First-principles data

Calculations on Pb2CdS2Se (space group Imm2) (shear strain of +1.5% between the [001] and [100] directions) with TASK yield a directionally averaged hole effective mass (harmonic mean) of 0.305 m₀.
Calculations on Ga4N2PAs (space group Pmm2) with rev-vdW-DF2 yield a reflectance at 589 nm of 31.06 %, an index of refraction n for 589 nm light of 2.996, an imaginary part of the refractive index at 589 nm of 1.190, an index of refraction n for 193 nm light of 1.545 and an imaginary part of the refractive index at 193 nm of 1.861.
With rVV10, we obtain for CH4N2Se (space group Pmc2_1) (shear strain of +3.6% between the [100] and [001] directions) an electron band mass of 2.24 m₀.
Calculations on Na2CdGeS4 (space group Pmn21) with TASK yield a computed min. direct gap of 3.283 eV.
With SG4, we obtain for ZnS (space group P6_3mc) a computed E_gap of 2.0 eV. Experiment gives ZnS (sphalerite, F-43m) a band gap of 3.67 eV.
Calculations on Mo6Pt7 (space group R-3m) with EAM (force field) (remark: without LO-TO splitting) yield a highest Γ-point phonon frequency of 291 1/cm.
Calculations on TaPt2 (space group Fd-3m) with DFT-r2SCAN yield a mean density of states in a window of roughly ±0.2 eV centred on EF of 0.978 states/eV per atom.
With optPBE-vdW, we obtain for Ru2SiGe (space group P3m1) a V/N of 14 Å³ per atom.
Calculations on Mn4NiC2As (space group P-6m2) with PBEsol+DMFT yield a maximum dynamically screened moment of a d shell in the paramagnetic state of 1.917 Bohr magnetons and a maximum instantaneous local moment of a d shell of 2.576 Bohr magnetons.
Calculations on Rb2NaNF6 (space group Fm-3m) with GW (G₀W₀@PBE) yield a computed E_gap of 5.6 eV.
Calculations on Li2CdSiTe4 (space group I-42m) with DFT (LDA) (remark: doubtful) yield a directionally averaged hole effective mass (harmonic mean) of 0.359 m₀.
With HSE06+D3, we obtain for Zr2TiPtS8 (space group P2/m) a computed min. direct gap of 1.439 eV.
Calculations on Sn3S2Se2Te2 (space group P3m1) (constrained to the Pt3S2Se2Te2 lattice) with TASK yield a mean density of states in a window of roughly ±0.2 eV centred on EF of 0.177 states/eV per atom.
Calculations on Sc4InSeS2 (space group P2/m) with DFT-HSE06 yield a mean density of states in a window of roughly ±0.2 eV centred on EF of 0.397 states/eV per atom.
With DFT-HSE06, we obtain for IrSbTe (space group P2_13) a computed min. direct gap of 1.687 eV and a directionally averaged hole effective mass (harmonic mean) of 0.257 m₀.
Calculations on La4IrO7 (space group C2/m) (P = 2 GPa) with DFT-PBEsol yield a mean density of states in a window of roughly ±0.4 eV centred on EF of 0.228 states/eV per atom.